tetragonal neodymium iron oxide (Nd2FeO4) (#139) by GGA-PBEsol → total magnetic moment per atom 1.23 Bohr magnetons per atom
trigonal Ag2Ga2SSe3 (#156), in the In2Ga2SSe3 lattice by rev-vdW-DF2 → near-Fermi-level density of states (DOS, window half-width ≈ 0.2 eV) 0.405 states/eV per atom
cubic barium fluoride (#225), biaxially strained by -1% in the (110) plane by PW91 → energy relative to the unstrained structure 1.535 meV/atom, average in-plane stress (tensile positive) -0.943 GPa
WMo2S4TeSe, nanosheet, strained +1.5% along both in-plane axes by GGA-PBEsol (remark: doubtful) → valence band maximum below the vacuum level 5.29 eV